DFT results

Compound; Functional; Remark; W_sep [J m-2]
cubic TiN(100)/tetragonal MnF2(110); r2SCAN+rVV10; this method failed a lab check: work of separation; 1.17